First-principles data

crystal, space group, method, density of electronic states at ε_F [per eV per atom]
cubic FeHfIrZr, F-43m, r2SCAN, 0.39